Computed values

derived from diffusion Monte Carlo on cohesion (with LDA's fixed nodes) and from the RPA on formation and cohesion (on r²SCAN's orbitals) run on orthorhombic Al5P3Se3 in Pmm2 finished: cohesive energy missed by the RPA = 0.15 eV per atom
derived from diffusion Monte Carlo on cohesion (with LDA's fixed nodes) and from the RPA on formation and cohesion (on r²SCAN's orbitals) run on orthorhombic BaSr2MgO4 in Cmmm finished: cohesive energy missed by the RPA = 0.13 eV per atom
derived from diffusion Monte Carlo on cohesion (with LDA's fixed nodes) and from the RPA on formation and cohesion (on r²SCAN's orbitals) run on monoclinic Sr2(CN2)Cl2 in C2/m finished: cohesive energy missed by the RPA = 0.23 eV per atom
derived from diffusion Monte Carlo on cohesion (with LDA's fixed nodes) and from the RPA on formation and cohesion (on r²SCAN's orbitals) run on β-Sr2SiO4 in P21/c finished: cohesive energy missed by the RPA = 0.23 eV per atom
derived from diffusion Monte Carlo on cohesion (with LDA's fixed nodes) and from the RPA on formation and cohesion (on r²SCAN's orbitals) run on Sr5CaO6 in C2/m finished: cohesive energy missed by the RPA = 0.25 eV per atom
derived from diffusion Monte Carlo on cohesion (with LDA's fixed nodes) and from the RPA on formation and cohesion (on r²SCAN's orbitals) run on hexagonal Mg3BN3 in P63/mmc finished: cohesive energy missed by the RPA = 0.19 eV per atom
derived from diffusion Monte Carlo on cohesion (with LDA's fixed nodes) and from the RPA on formation and cohesion (on r²SCAN's orbitals) run on orthorhombic NaCN2H in Pbcm finished: cohesive energy missed by the RPA = 0.22 eV per atom
derived from diffusion Monte Carlo on cohesion (with LDA's fixed nodes) and from the RPA on formation and cohesion (on r²SCAN's orbitals) run on orthorhombic AlSiCN in Pmn21 finished: cohesive energy missed by the RPA = 0.30 eV per atom